Computed values

With transition-state theory on optB88-vdW//r²SCAN+rVV10, we obtain for the reaction HfCp(NMe2)3 → C11H22HfN3* + H* (by C-H scission; HfCp(NMe2)3 = (cyclopentadienyl)tris(dimethylamido)hafnium) at a full inhibitor layer of butanoic acid (bound by nPrCOOH → C4H7O2* + ½ H2; 6.3 per nm²) on bare Ru(0001) (1.57 nm² cell, gas at 10 Pa) (remark: not checked against measurements; a surface atom is drawn up, over an unknown barrier; from a constrained structure, not a true saddle; with estimated vibrations) a log k (base 10, k in s⁻¹) for the surface reaction from the adsorbed state at 250 °C of -67.0.

Calculations on the reaction [C2H3O2]* + Ru(chd)(CO)3 → [C2H3O2]Ru(chd)(CO)2* + CO (Ru(chd)(CO)3 = tricarbonyl(1,3-cyclohexadiene)ruthenium) at a full inhibitor layer of acetic acid (bound by AcOH + OH* → C2H3O2* + H2O; 0.7 per nm²) on methylated amorphous SiO$_{2}$ with 2.8 Si-CH$_{3}$/nm² and 1.4 OH/nm² (model of SiOCH) (10 Pa gas pressure, 1.45 nm² cell) with transition-state theory on ωB97M-V//r²SCAN+rVV10 (remark: not checked against measurements; an unconfirmed saddle; one patch of a glass that a learned potential made; the slab may have a lower form; with estimated vibrations) yield a log k (base 10, k in s⁻¹) for the surface reaction from the adsorbed state at 250 °C of -3.1.

Calculations on the reaction Ru(chd)(CO)3 → RuC9H8O3(NH2)* (in which the surface's Si-N bond parts, with what it took from the surface in brackets; Ru(chd)(CO)3 = tricarbonyl(1,3-cyclohexadiene)ruthenium) at a full inhibitor layer of acetylacetone (enol) (bound by Hacac + NH2* → C5H7O2* + NH3; 3.4 per nm²), less one molecule per cell, on amorphous Si3N4 with 4.3 NH2 and 4.3 NH per nm² (1.16 nm² cell, gas at 10 Pa) with transition-state theory on HSE06-D3(BJ)//r²SCAN+rVV10 (remark: not checked against measurements; a lower path may exist; its edge-sharing tetrahedra may be unusually reactive; one patch of a glass that a learned potential made; the slab has a lower form; with estimated vibrations) yield a log k (base 10, k in s⁻¹) for the surface reaction from the adsorbed state at 250 °C of -7.0.

With transition-state theory on optB88-vdW//r²SCAN+rVV10, we obtain for the reaction [C5H7O2]* + Mo(NMe2)4 → NMe2* + [C5H7O2]Mo(NMe2)3* (Mo(NMe2)4 = tetrakis(dimethylamido)molybdenum) at a full inhibitor layer of acetylacetone (enol) (bound by Hacac + OH* → C5H7O2* + H2O; 3.6 per nm²) on amorphous Al$_{2}$O$_{3}$ with 7.2×10¹⁴ OH/cm² (10 Pa gas pressure, 1.11 nm² cell) (remark: not checked against measurements; a higher saddle may lie on the way; from a constrained structure, not a true saddle; one patch of a glass that a learned potential made; the slab has a lower form; with estimated vibrations) a log k (base 10, k in s⁻¹) for the surface reaction from the adsorbed state at 250 °C of -9.8.

With transition-state theory on optB88-vdW//r²SCAN+rVV10, we obtain for the reaction MoCl5 → MoCl4* + Cl* at a full inhibitor layer of methanesulfonic acid (bound by MeSO3H → CH3SO3* + ½ H2; 6.1 per nm²) on bare W(110) surface (10 Pa gas pressure, 1.48 nm² cell) (remark: not checked against measurements; each molecule is taken to wait as the bound ion; from a constrained structure, not a true saddle; the adsorbed precursor is ionized, so this holds only at about one per cell; with estimated vibrations) a log k (base 10, k in s⁻¹) for the surface reaction from the adsorbed state at 400 °C of -23.3.

Calculations on the reaction C5H13O2Si* + H2O → C5H14O3Si + H* at a full inhibitor layer of trimethoxy(propyl)silane (bound by Si(nPr)(OMe)3 → SiC5H13O2* + CH2O* + ½ H2; 2.0 per nm²) on bare Mo(110) surface (10 Pa gas pressure, 1.54 nm² cell) with transition-state theory on rev-vdW-DF2//r²SCAN+rVV10 (remark: r2SCAN+rVV10 missed its lab check on layers' densities and losses; a higher saddle may lie on the way; a lower path may exist; with estimated vibrations) yield a log k (base 10, k in s⁻¹) for the surface reaction from the adsorbed state at 250 °C of -4.5.

With transition-state theory on rev-vdW-DF2//r²SCAN+rVV10, we obtain for the reaction Ru(tmm)(CO)3 → Ru(tmm)(CO)2* + CO (Ru(tmm)(CO)3 = tricarbonyl(trimethylenemethane)ruthenium) at a full inhibitor layer of acetylacetone (enol) (bound by Hacac + OH* → C5H7O2* + H2O; 3.3 per nm²), less one molecule per cell, on amorphous HfO$_{2}$ with 6.7×10¹⁴ OH/cm² (10 Pa gas pressure, 1.19 nm² cell) (remark: not checked against measurements; from a constrained structure, not a true saddle; one patch of a glass that a learned potential made; with estimated vibrations) a log k (base 10, k in s⁻¹) for the surface reaction from the adsorbed state at 250 °C of -10.3.